{"formula": "TaCrN", "sg": "P31m", "case": "S_{N} (site 2 of 2), 1/9 substitution", "xc": "rev-vdW-DF2", "electronic DOS in a window of about ±0.4 eV centered on the Fermi energy [states/eV per atom]": 0.708}
{"formula": "Zr5AgSn3", "sg": "P6_3/mcm", "case": "Au_{Ag}, 1/4 substitution", "xc": "r2SCAN+SOC", "electronic DOS in a window of about ±0.4 eV centered on the Fermi energy [states/eV per atom]": 0.691}